DFT results

## Cu (space group Fm-3m, cubic), aluminum impurity atom on the (111) facet, unreconstructed vicinal (332), close-packed B-type steps (triangular microfacet), terrace width 11.7 Å, one Al per 7.6 Å of step length, Al adatom at an hcp terrace site
PBEsol results
perpendicular distance d_⊥ above the bulk-terminated terrace: 1.81 Å
closest Al-Cu contact: 2.37 Å

## Ru (space group P63/mmc, hexagonal), atomic F adsorbate on the (0001)-oriented surface, unreconstructed, with the B step (close-packed, with a triangular microfacet), on the vicinal (01-19) surface with terraces 10.5 Å wide on average, between A and B steps in turn, one F per 8.1 Å of step, with F in the terrace's middle, bonded to 1 Ru of the terrace
PBEsol results
perpendicular distance d_⊥ above the bulk-terminated terrace: 1.89 Å
closest F-Ru contact: 1.93 Å